DFT results

monoclinic Sc3OsC4 (#12), crystal structure from r²SCAN, cell edges b, c, a in order of increasing length; r2SCAN + Boltzmann transport with a constant mean free path (remark: this method missed its lab check; may not be converged; the bands' parts of the mean Hall coefficient nearly cancel, so unequal scattering could change even its sign; so anisotropic that a polycrystal's value can lie far from the mean); orientation-averaged normal Hall coefficient at 295 K (low field, negative for n-type conduction): 0.858 ×10⁻¹⁰ m³/C
tetragonal Zr5Ni4Al (#83), DFT-r2SCAN optimised crystal structure; HSE06 + Boltzmann transport with a constant mean free path (remark: the same calculation in r2SCAN missed its lab check); ordinary Hall coefficient R_0 at 295 K in a weak field parallel to a (negative for electron-like carriers): 6.01 ×10⁻¹⁰ m³/C; normal Hall coefficient at 295 K in a weak magnetic field parallel to c (negative for n-type conduction): 2.50 ×10⁻¹⁰ m³/C; orientation-averaged normal Hall coefficient at 295 K (low field, negative for n-type conduction): 4.84 ×10⁻¹⁰ m³/C
orthorhombic Li2Tl (#63), r2SCAN-optimized geometry with lattice parameters a < c < b; LAK + Boltzmann transport with a constant relaxation time (remark: the same calculation in r2SCAN missed its lab check on Hall coefficients for a constant mean free path); ordinary Hall coefficient R_0 at 295 K in a weak field parallel to a (negative for electron-like carriers): 1.56 ×10⁻¹⁰ m³/C; ordinary low-field Hall coefficient R_H for B ∥ b at 295 K (negative for electrons): 0.934 ×10⁻¹⁰ m³/C; normal Hall coefficient at 295 K in a weak magnetic field parallel to c (negative for n-type conduction): 1.01 ×10⁻¹⁰ m³/C; orientation-averaged normal Hall coefficient at 295 K (low field, negative for n-type conduction): 1.17 ×10⁻¹⁰ m³/C
hexagonal Ti3Rh2In3 (#189), DFT-r2SCAN optimised crystal structure; r2SCAN + Boltzmann transport with a constant relaxation time (remark: this method missed its lab check on Hall coefficients for a constant mean free path; a component's sign depends on the scattering that is assumed; so anisotropic that a polycrystal's value can lie far from the mean); ordinary Hall coefficient R_0 at 295 K in a weak field parallel to a (negative for electron-like carriers): 1.14 ×10⁻¹⁰ m³/C; normal Hall coefficient at 295 K in a weak magnetic field parallel to c (negative for n-type conduction): -10.0 ×10⁻¹⁰ m³/C; orientation-averaged normal Hall coefficient at 295 K (low field, negative for n-type conduction): -2.57 ×10⁻¹⁰ m³/C
CaZn2Si2 (I4/mmm), r2SCAN structure; HSE06 + Boltzmann transport with a constant relaxation time (remark: the same calculation in r2SCAN missed its lab check on Hall coefficients for a constant mean free path; a component's sign depends on the scattering that is assumed); ordinary Hall coefficient R_0 at 295 K in a weak field parallel to a (negative for electron-like carriers): 6.62 ×10⁻¹⁰ m³/C; normal Hall coefficient at 295 K in a weak magnetic field parallel to c (negative for n-type conduction): 1.00 ×10⁻¹⁰ m³/C; orientation-averaged normal Hall coefficient at 295 K (low field, negative for n-type conduction): 4.75 ×10⁻¹⁰ m³/C
tetragonal Ta2B (#140), DFT-r2SCAN optimised crystal structure; r2SCAN + Boltzmann transport with a constant relaxation time (remark: this method missed its lab check on Hall coefficients for a constant mean free path; the lattice has imaginary phonons at 295 K in one or more functionals; so anisotropic that a polycrystal's value can lie far from the mean); ordinary Hall coefficient R_0 at 295 K in a weak field parallel to a (negative for electron-like carriers): -1.30 ×10⁻¹⁰ m³/C; normal Hall coefficient at 295 K in a weak magnetic field parallel to c (negative for n-type conduction): 1.10 ×10⁻¹⁰ m³/C; orientation-averaged normal Hall coefficient at 295 K (low field, negative for n-type conduction): -0.500 ×10⁻¹⁰ m³/C
tetragonal YCu2Si2 (#139), DFT-r2SCAN optimised crystal structure; PBEsol + Boltzmann transport with a constant mean free path (remark: the same calculation in r2SCAN missed its lab check); ordinary Hall coefficient R_0 at 295 K in a weak field parallel to a (negative for electron-like carriers): 3.41 ×10⁻¹⁰ m³/C; normal Hall coefficient at 295 K in a weak magnetic field parallel to c (negative for n-type conduction): 2.49 ×10⁻¹⁰ m³/C; orientation-averaged normal Hall coefficient at 295 K (low field, negative for n-type conduction): 3.10 ×10⁻¹⁰ m³/C
Pd5ZnSe (P4/mmm), r2SCAN structure; r2SCAN with spin–orbit coupling + Boltzmann transport with a constant mean free path (remark: the same calculation in r2SCAN missed its lab check; a component's sign depends on the scattering that is assumed); ordinary Hall coefficient R_0 at 295 K in a weak field parallel to a (negative for electron-like carriers): 6.33 ×10⁻¹⁰ m³/C; normal Hall coefficient at 295 K in a weak magnetic field parallel to c (negative for n-type conduction): -2.80 ×10⁻¹⁰ m³/C; orientation-averaged normal Hall coefficient at 295 K (low field, negative for n-type conduction): 3.28 ×10⁻¹⁰ m³/C